| Formula | Symmetry | System | Theory | Remark | ²⁵Mg Fermi contact term a_iso [MHz] | Anisotropic ²⁵Mg hyperfine coupling constant b (A∥ = a + 2b) [MHz] |
|---|---|---|---|---|---|---|
| MgO | Fm-3m | Na on Mg's site next to interstitial H, charge -1, spin 1/2, about C3v symmetry, nucleus: Mg with 6 O at 2.05 to 2.11 Å, 3.55 Å from the atom with the most spin, mean of 3 alike | DD-PBE0 on HSE06 geometries | this charge is never the stable one; the isotropic part lacks core polarization | -0.42 | -0.13 |